Crystal	Symmetry	Functional	Width of the transparency window above the lowest plasmon [eV]	Energy width of the hyperbolic regime [eV]	CIELAB chroma	L* value	a* value	b* component in CIE L*a*b* color space
Mg3Pd3Sn2Ge	Imm2	DFT-r2SCAN	0.00	0.00	52	93	-13	50
ZrCu2Cd	Fm-3m	DFT-r2SCAN	0.40	0.00	6	69	3	-5